Computed values

Task: estimate the rVV10 result for orthorhombic C₄H₁₀N₂O₄ in Pccn (under biaxial strain of -2% in the (010) plane) (remark: doubtful).
Answer: reciprocal of the direction-averaged inverse hole effective mass 5.309 m_0

Q: What does r²SCAN give for Mg2Hg3ZnS6 in P3m1?
A: The reciprocal of the direction-averaged inverse hole effective mass is 0.408 m_0.

Q: What does r²SCAN give for orthorhombic Sr₂TaNO₃ in Immm (at p = 8 GPa)?
A: The reciprocal of the direction-averaged inverse hole effective mass is 0.352 m_0.

Task: estimate the r²SCAN result for BaTa2O6 in C2/m (remark: doubtful).
Answer: reciprocal of the direction-averaged inverse hole effective mass 1.315 m_0

Q: What does r²SCAN+D4+SOC give for triclinic C₆H₆N₂O₂Te in P-1 (at p = 2 GPa) (remark: doubtful)?
A: The reciprocal of the direction-averaged inverse hole effective mass is 1.829 m_0.

Q: What does r²SCAN+D3(BJ) give for rhombohedral CaZnAsI in R-3m ([1-100]–[0001] shear strain: +5.4%)?
A: The reciprocal of the direction-averaged inverse hole effective mass is 0.320 m_0, the elastic strain energy is 1.470 meV per atom and the shearing stress (τ) is 0.205 GPa.

Task: estimate the r²SCAN result for rhombohedral KInBa₂Br₆ in R3.
Answer: reciprocal of the direction-averaged inverse hole effective mass 4.486 m_0

Q: What does rVV10 give for monoclinic C₆H₆O₄ in P2₁ (at p = 1 GPa) (remark: doubtful)?
A: The reciprocal of the direction-averaged inverse hole effective mass is 3.068 m_0.

Task: estimate the r²SCAN result for triclinic Ag₂CuPO₄ in P1.
Answer: reciprocal of the direction-averaged inverse hole effective mass 2.653 m_0

Task: estimate the r²SCAN+D3(BJ) result for C9H10N2 in P21 (remark: doubtful).
Answer: reciprocal of the direction-averaged inverse hole effective mass 2.884 m_0

Q: What does r²SCAN give for rhombohedral Ca₂ScBiO₆ in R-3?
A: The reciprocal of the direction-averaged inverse hole effective mass is 1.396 m_0.

Task: estimate the GGA-PBEsol result for rhombohedral rubidium dibromoiodate (RbIBr₂) in R-3m (+2.4% strain along [0001], no Poisson relaxation).
Answer: reciprocal of the direction-averaged inverse hole effective mass 2.020 m_0, elastic strain energy 1.391 meV per atom and σ (uniaxial, tension positive) 0.344 GPa

Q: What does r²SCAN give for MgZnSn2P4O16 in C2/m (+1.5% biaxial strain in the (001) plane)?
A: The reciprocal of the direction-averaged inverse hole effective mass is 2.076 m_0, the elastic strain energy is 4.046 meV per atom and the mean biaxial stress (tension positive) is 4.168 GPa.

Task: estimate the DFT-LDA result for monoclinic RbInP in C2/m.
Answer: reciprocal of the direction-averaged inverse hole effective mass 0.462 m_0

Q: What does GGA-PBEsol give for monoclinic Cd₂Sn₃O₈ in C2/m (remark: doubtful)?
A: The reciprocal of the direction-averaged inverse hole effective mass is 2.621 m_0.

Task: estimate the r²SCAN result for monoclinic KZnSbBr₂Cl₄ in C2.
Answer: reciprocal of the direction-averaged inverse hole effective mass 2.803 m_0

Q: What does r²SCAN give for Au5FCl4 in I4/mmm?
A: The reciprocal of the direction-averaged inverse hole effective mass is 1.774 m_0.

Q: What does r²SCAN give for orthorhombic Ba₂CdS₃ in Pnma?
A: The reciprocal of the direction-averaged inverse hole effective mass is 0.782 m_0.

Q: What does r²SCAN+D4 give for monoclinic C₂₂H₁₄N₂O₂S in C2/c (under biaxial strain of -0.8% in the (100) plane) (remark: doubtful)?
A: The reciprocal of the direction-averaged inverse hole effective mass is 7.767 m_0.

Task: estimate the mBEEF result for tetragonal Al₄SnSiS₂ in I-4.
Answer: reciprocal of the direction-averaged inverse hole effective mass 0.452 m_0

Task: estimate the rMGGAC result for trigonal AlAsSiS in P3m1 (under biaxial strain of +1% in the (0001) plane).
Answer: reciprocal of the direction-averaged inverse hole effective mass 0.608 m_0 and 50th-percentile optical transition energy 5.649 eV

Task: estimate the r²SCAN+D4 result for hexagonal antimony(V) chloride (SbCl₅) in P6₃/mmc (remark: doubtful).
Answer: reciprocal of the direction-averaged inverse hole effective mass 3.945 m_0

Q: What does HSE06+D3(BJ) give for C3H12InN in R3m (remark: doubtful)?
A: The reciprocal of the direction-averaged inverse hole effective mass is 2.756 m_0.

Task: estimate the mBEEF result for monoclinic Mg₂TaN₃ in C2/c (+1.5% [010] uniaxial strain).
Answer: reciprocal of the direction-averaged inverse hole effective mass 0.609 m_0, elastic strain energy 0.986 meV per atom and σ (uniaxial, tension positive) 1.995 GPa